First-principles data

DFT-r2SCAN predicts that VO(SeO4) (C2/c) has a V/N of 12.4 Å^3/atom.
r²SCAN+rVV10 predicts that lanthanum indium bismuth telluride (La6InBi2Te3) (C2/m) has a V/N of 35.1 Å^3/atom.
DFT-r2SCAN gives the V-W-Al compound VW5Al2 (P-4m2) a V/N of 15.1 Å^3/atom.
r²SCAN+U gives CrTaO4 (Pbcn) a V/N of 10.8 Å^3/atom.
r²SCAN+rVV10 predicts that potassium lanthanum niobium chloride (KLaNb6Cl18) (R3) has a V/N of 24.7 Å^3/atom.
DFT-r2SCAN predicts that zirconium palladium antimonide (Zr3Pd4Sb4) (Pm) has a V/N of 21.0 Å^3/atom.
DFT-r2SCAN gives the La-Pd-Pt-Al compound La2Pd3PtAl2 (P3m1) a V/N of 20.8 Å^3/atom.
DFT-r2SCAN predicts that calcium yttrium sulfide (Ca4YS5) (I4/mmm) has a V/N of 22.5 Å^3/atom.